F on O's site in amorphous In-Ga-Zn oxide (In:Ga:Zn = 2:1:1), at an O site originally bonded to Zn at 1.97 Å, In at 2.16 Å, In at 2.18 Å, In at 2.26 Å
functional: HISS
remark: a learned potential made the glass; not checked against measurements; one site in one model
ΔE for filling V_O with ½F2 (q = 0 → +1, EF = E_CBM, negative if favorable): -4.94 eV
ΔE for filling V_O with ½F2 (q = +2 → +1, EF = E_CBM, negative if favorable): -5.22 eV

SrTiO3 (Pm-3m), cleavage on the (100) plane, cubic perovskite structure, cut between atomic planes 1.95 Å apart, with Sr and O outermost on one side and Ti and O on the other
functional: r²SCAN
remark: in r2SCAN the structure is unstable, or nearly so, even before it's strained
tensile stress across the cleavage plane when rigidly opened by 0.15 Å: 14.1 GPa
tensile stress across the cleavage plane when rigidly opened by 0.3 Å: 19.8 GPa
tensile stress across the cleavage plane when rigidly opened by 0.45 Å: 21.0 GPa
tensile stress across the cleavage plane when rigidly opened by 0.6 Å: 20.1 GPa
tensile stress across the cleavage plane when rigidly opened by 0.8 Å: 17.3 GPa
tensile stress across the cleavage plane when rigidly opened by 1.05 Å: 13.4 GPa

β-trisilicon tetranitride, B dopant on a Si site paired with a C dopant on a Si site, charge +1, Cs symmetry, local vibrational mode: the 3rd highest of 4 found about its light atoms, in a phonon gap
functional: r²SCAN
remark: its lab check passed, but had no case like this; further local modes may be missing
vibrational frequency in the harmonic approximation: 818 cm^-1
harmonic vibrational frequency with the defect's ¹¹B replaced by ¹⁰B: 824 cm^-1

Co(0001) with 1.2 Cl per nm² on its terrace, etch step *CoCl2 + *Cl → CoCl3(g) (the Co is an adatom, and takes Cl from the terrace), 0.84 nm² cell
functional: RPBE//r²SCAN+rVV10
remark: not checked against measurements; a higher saddle may lie on the way; the saddle may be that of another motion
activation energy: 0.55 eV
reverse activation energy from the adsorbed products: 0.22 eV

the asymmetric 54.0° grain boundary (-2 -11 8)/(-4 -1 2) (Σ63) in L12 Al3Sc
functional: RPBE
remark: not checked against measurements
grain-boundary energy γGB: 0.97 J m⁻²

intermediate in the gas-phase ligand metathesis WCl6 + BH3 → WHCl5 + BH2Cl, on the singlet surface, new bonds made with the old ones still present
functional: ωB97X-D3(BJ)
entropy relative to the separated reactants at 298 K and 1 bar: -139.0 J/(mol K)
d(W–B) of the additional bond between the reactants: 2.72 Å
Mayer bond order for the additional inter-reactant W-B bond: 0.20
net charge of the first reactant fragment from Hirshfeld population analysis: 0.13 e

CaRu2Ge2 (No. 139), cell and coordinates from the r²SCAN meta-GGA
functional: r²SCAN + Boltzmann transport with a constant mean free path
remark: this method missed its lab check; so anisotropic that a polycrystal's value can lie far from the mean
ordinary low-field Hall coefficient RH for B ∥ a at 295 K (negative for electrons): -12.9 ×10⁻¹⁰ m³/C
ordinary weak-field Hall coefficient at 295 K with the field along the c axis (negative for electron-like carriers): 2.59 ×10⁻¹⁰ m³/C
ordinary RH at 295 K (low-field limit, directional average, negative if electron-like): -7.74 ×10⁻¹⁰ m³/C

orthorhombic Hf0.5Zr0.5O2(100) film on an amorphous SiO2 substrate, Hf atom (bonded to 7 O at 1.94 to 2.31 Å; 3.8 Å from the defect's centre; 1.4 Å into the orthorhombic Hf0.5Zr0.5O2 from the interface) at interstitial H (charge +1; 1.4 Å into the amorphous SiO2 from the interface) in a stack
functional: r²SCAN ΔSCF on HSE06 geometries
remark: atoms' shifts narrowly missed their lab check; one small model of the interface; the alloy is an ordered stand-in; the frozen core made Hf's shifts 21% too large in test molecules
core-level Hf 4f binding-energy shift (relative to the mean line inside the orthorhombic Hf0.5Zr0.5O2 without the defect): 0.16 eV